We ran hybrid DFT (HSE06) on BaMgB2O5 in C2 and found that its computed energy gap is 6.3 eV.